Simulation summary

Formula  Symmetry  System  Theory  Remark  Result
monoclinic Ba5Sr2Ca5  C2/m  -  DFT (PBEsol)  -  mean density of states in a window of roughly ±0.4 eV centred on E_F 1.401 states/eV per atom
trigonal NbCoTe2  P3m1  -  TM  -  m_e* 0.84 m_e
cubic ZrRh2Cu  Fm-3m  -  optB86b-vdW  -  mean density of states in a window of roughly ±0.4 eV centred on E_F 0.719 states/eV per atom
Y2Rh2Zn  C2/c  -  PET-OMat-S (machine-learned potential)  -  volume per atom 20.3 A^3/atom
monoclinic Y2Sc3InN6  C2  carbon-for-nitrogen substitution (site 1 of 3), substituted fraction x = 1/18  r²SCAN+D3(BJ)  -  substitutional energy 4.04 eV
rhombohedral CsNbCl6 (caesium hexachloroniobate(V))  R-3m  titanium-for-niobium substitution, substituted fraction x = 1/4  DFT (PBEsol)  -  net μ_spin per cell 1 μB; largest atomic spin magnetic moment 0.112 μB
tetragonal CaYPt2  P4/mmm  (110)-oriented surface, 4.9 Å thick film  r²SCAN+SOC  -  work function φ 2.92 eV
monoclinic Ca2Pt2In  C2/c  -  HSE06 hybrid DFT  -  mean density of states in a window of roughly ±0.4 eV centred on E_F 0.297 states/eV per atom
trigonal Sc3AgIn2  P-3m1  -  DFT-LDA  -  mean density of states in a window of roughly ±0.4 eV centred on E_F 0.861 states/eV per atom
cubic Ni6BSn2  Fm-3m  -  DFT (PBEsol)  -  volume per atom 11.8 A^3/atom
monoclinic TiNi3Si4  Pm  neutral silicon-site vacancy (site 2 of 4), 32-atom cell, chemical potentials of the pure elements  vdW-DF2  doubtful: it includes the strain energy of another functional's geometry  formation energy E_f -0.85 eV
tetragonal ZrCo2BSi  I4mm  zinc-for-cobalt substitution, substituted fraction x = 1/10  r2SCAN meta-GGA  -  mean density of states in a window of roughly ±0.4 eV centred on E_F 0.505 states/eV per atom
monoclinic Pd4Cu3In2  C2/m  -  DFT-LDA  doubtful: it includes the strain energy of another functional's geometry  enthalpy of formation -0.30 eV/atom
monoclinic Tl2CuAsO4  P21  fluorine-for-oxygen substitution (site 1 of 4), 12.5% F-doped  r2SCAN meta-GGA  -  mean distance between the dopant and the closest atom 2.046 angstrom; lattice volume change on a per-atom basis 1.167 %
orthorhombic W4Re3MoSn4  Amm2  -  r2SCAN meta-GGA  -  volume per atom 18.3 A^3/atom
In3Ga2N5  R3m  -  PET-OMat-S (machine-learned potential)  -  shear modulus (VRH average) 66.81 GPa; Hill-averaged Young's modulus 171.5 GPa; C11 232.9 GPa; C12 82.81 GPa; C13 70.40 GPa; C33 277.8 GPa